DFT results

1. hexagonal GaNiPt in P63/mmc: PBEsol volume 13.0 Å³ per atom
2. tetragonal AlNi2AgO4 in I-42m, same cell size and shape as AgZn2AlO4: r2SCAN+rVV10 largest spin moment on one atom 1.596 μB
3. K2H2Se in C2/c: MACE-MPA-0 (machine-learned potential) shear modulus (Hill average) 4.80 GPa, Young's modulus (Hill average) 12.83 GPa, Poisson's ratio (Hill average) 0.335, longitudinal speed of sound in a polycrystal 3.017 km/s, transverse speed of sound in a polycrystal 1.502 km/s, elastic Debye temperature 172.0 K
4. triclinic Sn2Ag4S2TeSe3 in P1: PBEsol volume 26.5 Å³ per atom